r2SCAN gives a Ga atom (bonded to 5 O; to 6 O without the defect; 3.99 Å from the defect) at an O vacancy holding one H (charge +1; as H on metal; the missing O was bonded to 3 Ga; nearest metals Ga at 1.9 Å, Ga at 2.3 Å, Ga at 2.3 Å, Zn at 2.5 Å and Ga at 3.4 Å) in amorphous oxide with a metal composition of In:Ga:Zn = 1:2:1 (remark: not checked against measurements; a learned potential made the glass; without the cell's charged background, about 0.2 eV higher per unit of positive charge; with the core hole its sign may differ) an initial-state Ga 1s binding-energy shift (relative to its element's mean in the defect-free film) of 0.23 eV and an initial-state Ga 1s binding-energy shift (relative to the same atom without the defect) of -0.03 eV.
r2SCAN gives a Ga atom (bonded to 4 O; 3.71 Å from the defect) at interstitial H (charge -1; as H on metal; nearest metals In at 1.8 Å, In at 1.9 Å, Zn at 2.6 Å, Ga at 2.8 Å and In at 3.4 Å) in InGaZnO4 in a low-density amorphous state at 5.24 g/cm³ (remark: not checked against measurements; a learned potential made the glass; usually not the lowest form at this charge; includes a lasting rearrangement of the glass; without the cell's charged background, about 0.2 eV higher per unit of positive charge; with the core hole its sign may differ) an initial-state Ga 1s binding-energy shift (relative to its element's mean in the defect-free film) of 0.01 eV and an initial-state Ga 1s binding-energy shift (relative to the same atom without the defect) of 0.00 eV.
r2SCAN gives a Ga atom (bonded to 4 O; 3.03 Å from the defect) at interstitial H (charge -1; as H on metal; nearest metals Ga at 1.6 Å, In at 2.4 Å, Zn at 2.9 Å, Ga at 2.9 Å and Ga at 3.0 Å) in amorphous In-Ga-Zn oxide (In:Ga:Zn = 1:3:6) (remark: not checked against measurements; a learned potential made the glass; usually not the lowest form at this charge; without the cell's charged background, about 0.2 eV higher per unit of positive charge; with the core hole its sign may differ) an initial-state Ga 1s binding-energy shift (relative to its element's mean in the defect-free film) of -0.12 eV and an initial-state Ga 1s binding-energy shift (relative to the same atom without the defect) of -0.09 eV.
r2SCAN predicts that a Ga atom (bonded to 4 O; to 5 O without the defect; 2.40 Å from the defect) at an O vacancy (charge +2; the missing O was bonded to 2 In, 1 Ga and 1 Zn; nearest metals In at 2.1 Å, In at 2.3 Å, Ga at 2.4 Å, Zn at 2.9 Å and Ga at 3.3 Å) in amorphous oxide with a metal composition of In:Ga:Zn = 3:1:2 (remark: not checked against measurements; a learned potential made the glass; includes a lasting rearrangement of the glass; without the cell's charged background, about 0.2 eV higher per unit of positive charge; with the core hole its sign may differ) has an initial-state Ga 1s binding-energy shift (relative to its element's mean in the defect-free film) of 0.15 eV and an initial-state Ga 1s binding-energy shift (relative to the same atom without the defect) of 0.03 eV.
r2SCAN predicts that a Ga atom (bonded to 5 O; 2.50 Å from the defect) at an O vacancy (charge 0; the missing O was bonded to 1 In, 1 Ga and 2 Zn; nearest metals Zn at 1.6 Å, In at 1.9 Å, Zn at 2.3 Å, Ga at 2.5 Å and Zn at 3.2 Å) in amorphous In-Ga-Zn oxide (In:Ga:Zn = 1:1:2) (remark: not checked against measurements; a learned potential made the glass; it may ionize in a larger cell; includes a lasting rearrangement of the glass; with the core hole its sign may differ) has an initial-state Ga 1s binding-energy shift (relative to its element's mean in the defect-free film) of -0.09 eV and an initial-state Ga 1s binding-energy shift (relative to the same atom without the defect) of 0.27 eV.
r2SCAN predicts that a Ga atom (bonded to 4 O; 3.16 Å from the defect) at an O vacancy (charge +2; the missing O was bonded to 3 Ga; nearest metals Ga at 1.7 Å, Ga at 2.1 Å, Ga at 2.2 Å, Ga at 2.4 Å and Ga at 3.2 Å) in a-InGaO (In:Ga = 1:5) (remark: not checked against measurements; a learned potential made the glass; without the cell's charged background, about 0.2 eV higher per unit of positive charge; with the core hole its sign may differ) has an initial-state Ga 1s binding-energy shift (relative to its element's mean in the defect-free film) of 0.64 eV and an initial-state Ga 1s binding-energy shift (relative to the same atom without the defect) of 0.77 eV.
r2SCAN gives a Ga atom (bonded to 5 O; 2.67 Å from the defect) at interstitial H (charge -1; as a hydroxyl; nearest metals Ga at 2.7 Å, Zn at 2.7 Å, In at 2.9 Å, In at 2.9 Å and In at 3.1 Å) in amorphous oxide with a metal composition of In:Ga:Zn = 2:2:1 (remark: not checked against measurements; a learned potential made the glass; metals trap two of the electrons, and in HSE06 such forms are almost never as stable as charge +1; without the cell's charged background, about 0.2 eV higher per unit of positive charge; with the core hole its sign may differ) an initial-state Ga 1s binding-energy shift (relative to its element's mean in the defect-free film) of 0.04 eV and an initial-state Ga 1s binding-energy shift (relative to the same atom without the defect) of 0.05 eV.
r2SCAN predicts that a Ga atom (bonded to 5 O; 3.73 Å from the defect) at interstitial H (charge -1; as a hydroxyl; nearest metals Ga at 2.4 Å, In at 2.5 Å, In at 2.8 Å, Ga at 2.9 Å and Ga at 3.0 Å) in a-InGaO (In:Ga = 1:2) (remark: not checked against measurements; a learned potential made the glass; it may ionize in a larger cell; metals trap two of the electrons, and in HSE06 such forms are almost never as stable as charge +1; without the cell's charged background, about 0.2 eV higher per unit of positive charge; with the core hole its sign may differ) has an initial-state Ga 1s binding-energy shift (relative to its element's mean in the defect-free film) of 0.16 eV and an initial-state Ga 1s binding-energy shift (relative to the same atom without the defect) of 0.10 eV.
r2SCAN predicts that a Ga atom (bonded to 4 O; 3.45 Å from the defect) at an O vacancy holding one H (charge +1; as H on metal; the missing O was bonded to 3 Ga; nearest metals Ga at 1.7 Å, Ga at 2.0 Å, Ga at 2.2 Å, Ga at 3.5 Å and Ga at 3.5 Å) in amorphous oxide with a metal composition of In:Ga:Zn = 1:3:2 (remark: not checked against measurements; a learned potential made the glass; without the cell's charged background, about 0.2 eV higher per unit of positive charge; with the core hole its sign may differ) has an initial-state Ga 1s binding-energy shift (relative to its element's mean in the defect-free film) of 0.21 eV and an initial-state Ga 1s binding-energy shift (relative to the same atom without the defect) of 0.09 eV.
r2SCAN predicts that a Ga atom (bonded to 4 O; 3.12 Å from the defect) at interstitial H (charge -1; as H on metal; nearest metals Zn at 1.7 Å, Zn at 1.8 Å, Zn at 1.9 Å, Ga at 3.1 Å and Ga at 3.5 Å) in a-GaZnO (Ga:Zn = 2:1) (remark: not checked against measurements; a learned potential made the glass; usually not the lowest form at this charge; includes a lasting rearrangement of the glass; without the cell's charged background, about 0.2 eV higher per unit of positive charge; with the core hole its sign may differ) has an initial-state Ga 1s binding-energy shift (relative to its element's mean in the defect-free film) of 0.02 eV and an initial-state Ga 1s binding-energy shift (relative to the same atom without the defect) of 0.00 eV.
r2SCAN gives a Ga atom (bonded to 5 O; 3.92 Å from the defect) at interstitial H (charge -1; as a hydroxyl; nearest metals Ga at 2.4 Å, Ga at 2.5 Å, Ga at 2.5 Å, Ga at 2.6 Å and Ga at 2.9 Å) in glassy Ga2O3 (remark: not checked against measurements; a learned potential made the glass; metals trap two of the electrons, and in HSE06 such forms are almost never as stable as charge +1; without the cell's charged background, about 0.2 eV higher per unit of positive charge; with the core hole its sign may differ) an initial-state Ga 1s binding-energy shift (relative to its element's mean in the defect-free film) of -0.02 eV and an initial-state Ga 1s binding-energy shift (relative to the same atom without the defect) of 0.01 eV.
r2SCAN predicts that a Ga atom (bonded to 4 O; 3.29 Å from the defect) at an O vacancy holding one H (charge -1; as H on metal; the missing O was bonded to 4 In; nearest metals In at 1.7 Å, In at 2.2 Å, In at 2.3 Å, In at 2.6 Å and In at 3.7 Å) in amorphous In-Ga-Zn oxide (In:Ga:Zn = 5:1:6) (remark: not checked against measurements; a learned potential made the glass; it may ionize in a larger cell; metals trap two of the electrons, and in HSE06 such forms are almost never as stable as charge +1; without the cell's charged background, about 0.2 eV higher per unit of positive charge; with the core hole its sign may differ) has an initial-state Ga 1s binding-energy shift (relative to its element's mean in the defect-free film) of -0.23 eV and an initial-state Ga 1s binding-energy shift (relative to the same atom without the defect) of 0.04 eV.